Simulation summary

[r2SCAN+rVV10] amorphous SiO2 with 4.1×10¹⁴ OH/cm², reaction C3H9Si* + H2 → C3H10Si + H* at a full inhibitor layer of (diethylamino)trimethylsilane (bound by SiMe3(NEt2) + H* → SiC3H9* + C4H11N; 2.8 per nm²), in-plane cell area 1.45 nm² (remark: one patch of a glass that a learned potential made; the slab has a lower form): Si-H distance at the transition state (a bond that the reaction forms) = 1.72 Å, H-O distance at the transition state (a bond that the reaction forms) = 1.26 Å, H-H distance at the transition state (a bond that the reaction breaks) = 0.95 Å, Si-O distance at the transition state (a bond that the reaction breaks) = 2.10 Å, lower bound on the transition state's imaginary frequency = 992 cm-1, zero-point correction to the transition-state energy (relative to the separated reactants) = 0.10 eV